Q: What does r²SCAN molecular dynamics give for the recoil ejection of HfF from the surface of hydroxylated monoclinic HfO2(001), with 7.6 bridging OH per nm², then modified (added HF: 0.9 per nm²) (entire HfF fragment knocked perpendicularly away from the surface, initially held by 6 Hf–O bonds with its Hf atom 1.90 Å lower than the highest atom, lateral cell area 1.06 nm², 0 K) (remark: not checked against measurements; it probably comes clear as an ion, and the cost of making it neutral is counted; may be off, as the trajectory didn't conserve energy well)?
A: The est. post-escape outward K.E. of HfFO(OH)<sub>2</sub> (recoil energy 18.02 eV) is 0.49 eV.